HSE06+D3(BJ) gives a sheet of Hf2TaS3Se3 in R3 (2 layers) a density of electronic states g(E) within roughly 0.2 eV on either side of the Fermi level of 0.351 states/eV per atom.